HSE06 gives Sn on Al's site in wurtzite AlN [P63mc] (charge 0, spin 1/2, about Cs symmetry, nucleus: Al with 4 N at 1.89 to 1.90 Å, 5.24 Å from the atom with the most spin, mean of 2 alike) (remark: this charge is never the stable one; the isotropic part lacks core polarization) a principal ²⁷Al hyperfine coupling of smallest magnitude of 10.1 MHz, an intermediate-magnitude principal component of A(²⁷Al) of 10.3 MHz and a largest-magnitude principal component of A(²⁷Al) of 11.6 MHz.